Calculated properties

Crystal; Case; Theory; Remark; Result
tetragonal O3SrTi; silver atom occupying a titanium lattice site (Ag_{Ti}), charge 0, spin 1/2, about C1 symmetry, nucleus: Ti with 6 O at 1.87 to 2.05 Å, 3.96 Å from the atom with the most spin, mean of 2 alike; HSE; "hardly checked against measurements for such a metal; this charge is never the stable one; some of the distortion may be the host's own"; "isotropic hyperfine parameter a for ⁴⁷Ti -11.8 MHz; dipolar hyperfine constant T for ⁴⁷Ti (A∥ = a_iso + 2T) -2.48 MHz"
the aqueous cleavage of the Al-O bond of Al(OH)2(H2O)-OSi(OH)3 (a cluster model of a silicate of Al) by HF; 3 further explicit waters, etchant at 1 mol/L, a path on which the metal first binds the new group; B3LYP-D4/C-PCM; "this method missed its lab check; the metal has fewer neighbors than in many solids, so may react far more easily than its film; the metal may hold too few waters; ωB97M-V's barriers on metals are below measured ones; forms with a further bridge, which can be much lower, were left out"; ΔG(lower → upper point) at T = 25 °C using the barrier-determining pair from ωB97M-V 49.0 kJ mol⁻¹
Pt(CH3)2(cod)/O2/H2 thermal ALD of Pt on Pt(111); doses: 10 Pa for 2 s then 100 Pa for 10 s then 100 Pa for 10 s, with 5 s purges, cod: 1,5-cyclooctadiene; a mean-field microkinetic model on optB88-vdW//rev-vdW-DF2 (worse than guessing on published processes); "this model missed its lab check; the precursor already loosens a ligand as it lands; the model has no sink for the precursor's carbon, so any that stays limits growth"; ALD window start temperature (temperature scan 50 to 400 °C) 225 °C
*CH3NC(CH2)NCH3 decomposition to *CH3NCNCH3 + *CH2 over the Si-terminated (111) facet of CoSi2 already covered by 5.4 Cl adatoms per nm²; lateral cell area: 1.12 nm²; rev-vdW-DF2; "not checked against measurements; the surface itself rearranges; the layer rearranges into a lower form than its reference; the layer has a lower arrangement that the search missed"; surface reaction energy ΔE, each adsorbate in its own cell -0.11 eV
zinc blende SZn; arsenic in an interstitial position (As_{i}); DD-RSH-CAM; "a lower state may be missing; a further charge may be stable; this method missed its lab check"; lowest value of q among the stable charge states -1 e
an extra F atom in amorphous Ru80P20; in one cell, at the highest saddle of the easiest endless path, with nearby atoms Ru 2.09, Ru 2.16, Ru 2.19, Ru 2.24 Å away, without zero-point energy; PBEsol on rescaled r2SCAN geometries; "not checked against measurements; for H in metallic glasses such barriers are mostly above the measured ones; a learned potential made the glass"; "per-atom permeation barrier relative to gaseous F2 1.26 eV; diffusion activation energy E_D 2.07 eV"
amorphous gallium zinc oxide with an atomic Ga:Zn ratio of 2:1; "Ga atom (with a share of the trapped electrons; neighbours O at 1.89, 1.90 and 2.06 Å; nearest metal Ga at 2.43 Å; 1.8 Å from the defect) at an O vacancy (charge 0; the missing O was bonded to 3 Ga; nearest metals Ga at 1.3 Å, Ga at 1.8 Å, Ga at 2.9 Å, Zn at 3.4 Å and Ga at 3.5 Å)"; LAK ΔSCF on r2SCAN geometries; "not checked against measurements; a learned potential made the glass; includes a lasting rearrangement of the glass"; core-electron binding energy shift ΔCEBE of Ga 2p from the Ga mean in the defect-free film -0.48 eV
added carbon atom in amorphous Ta75Si25; not ZPE-corrected, mean across cells; RPBE on rescaled r2SCAN geometries; "not checked against measurements; the glass itself settled at a site, which makes this unsure; a most stable site has a host atom moved to another place, and a lower one may have been missed; a learned potential made the glass"; heat of solution per atom at the most favorable site, relative to diamond -1.68 eV